Simulation summary

isolated H adatom on the bare RuAl(110) surface / transition-state theory on rev-vdW-DF2 (remark: the same calculation in r2SCAN+rVV10 missed its lab check on barriers) / rate constant k_hop(25 °C) per path, easiest direction 6.4e+07 s⁻¹ / rate constant k_hop(100 °C) per path, easiest direction 8.2e+08 s⁻¹ / rate constant k_hop(250 °C) per path, easiest direction 1.6e+10 s⁻¹ / rate constant k_hop(400 °C) per path, easiest direction 8.1e+10 s⁻¹
a single Mn adatom on monolayer h-BN / transition-state theory on r2SCAN+rVV10 (remark: this method missed its lab check on barriers; the search for paths was incomplete; the prefactor is assumed, and may be tenfold off; only a scale, as the barrier is under 3 kT) / rate constant k_hop(25 °C) per path, easiest direction 5.7e+12 s⁻¹ / rate constant k_hop(100 °C) per path, easiest direction 7.3e+12 s⁻¹ / rate constant k_hop(250 °C) per path, easiest direction 1e+13 s⁻¹ / rate constant k_hop(400 °C) per path, easiest direction 1.4e+13 s⁻¹
lone Rh adatom on Rh(111) capped with one pseudomorphic Co monolayer / transition-state theory on RPBE with PBEsol's prefactor (remark: not checked against measurements; it's partly embedded in the top layer; the added element's arrangement is assumed; only a scale, as the barrier is under 3 kT) / rate constant k_hop(25 °C) per path, easiest direction 1.2e+12 s⁻¹ / rate constant k_hop(100 °C) per path, easiest direction 1.5e+12 s⁻¹ / rate constant k_hop(250 °C) per path, easiest direction 2e+12 s⁻¹ / rate constant k_hop(400 °C) per path, easiest direction 2.3e+12 s⁻¹
single Ag adatom on Cu(100) with both in-plane lattice constants reduced by 1.5% / transition-state theory on RPBE with r2SCAN+rVV10's prefactor (remark: not checked against measurements) / rate constant k_hop(25 °C) per path, easiest direction 9.9e+06 s⁻¹ / rate constant k_hop(100 °C) per path, easiest direction 1.2e+08 s⁻¹ / rate constant k_hop(250 °C) per path, easiest direction 2e+09 s⁻¹ / rate constant k_hop(400 °C) per path, easiest direction 9.5e+09 s⁻¹
isolated Si adatom on Zn(0001) / transition-state theory on PBEsol with r2SCAN+rVV10's prefactor (remark: the same calculation in r2SCAN+rVV10 missed its lab check on barriers; only a scale, as the barrier is under 3 kT) / rate constant k_hop(400 °C) per path, easiest direction 4.2e+11 s⁻¹
single Pt adatom on 1.5% biaxially tensile-strained Ag(111) / transition-state theory on RPBE with r2SCAN+rVV10's prefactor (remark: not checked against measurements; only a scale, as the barrier is under 3 kT) / rate constant k_hop(25 °C) per path, easiest direction 2.8e+11 s⁻¹ / rate constant k_hop(100 °C) per path, easiest direction 4.1e+11 s⁻¹ / rate constant k_hop(250 °C) per path, easiest direction 6.4e+11 s⁻¹ / rate constant k_hop(400 °C) per path, easiest direction 8.2e+11 s⁻¹
single W adatom on Al(111) with both in-plane lattice constants reduced by 3% / transition-state theory on r2SCAN+rVV10 (remark: not checked against measurements; a lower site may have been missed; the adatom is metastable, as it's lower once it enters or rearranges the surface; the prefactor is assumed, and may be tenfold off) / rate constant k_hop(25 °C) per path, easiest direction 3500 s⁻¹ / rate constant k_hop(100 °C) per path, easiest direction 320000 s⁻¹ / rate constant k_hop(250 °C) per path, easiest direction 5.9e+07 s⁻¹ / rate constant k_hop(400 °C) per path, easiest direction 1.1e+09 s⁻¹
single W atom adsorbed on Ru(0001) with 1/4 of the top-layer Ru atoms replaced by W / transition-state theory on r2SCAN+rVV10 (remark: not checked against measurements; the added element's arrangement is assumed) / rate constant k_hop(25 °C) per path, easiest direction 1.3e-06 s⁻¹ / rate constant k_hop(100 °C) per path, easiest direction 0.0061 s⁻¹ / rate constant k_hop(250 °C) per path, easiest direction 96 s⁻¹ / rate constant k_hop(400 °C) per path, easiest direction 20000 s⁻¹